DFT results

## Hf3SnO8 (P2)
r2SCAN+rVV10 with HSE06's edges results
electron SBH on Al(111) (r2SCAN+rVV10, HSE06 edges): 1.72 eV
p-type Schottky barrier height with Al(111) (r2SCAN+rVV10, HSE06 band edges): 3.86 eV